Formula; Space group; System; Method; Calculated energy band gap [eV]; measured
2H-tin(IV) sulfide; -; sheet, 4 ML; PBE+D3(BJ); 1.39; SnS2 (P-3m1): band gap = 2.27 eV (monolayer)
Li4SeS; P4/mmm; -; HSE06@PBE; 3.84; -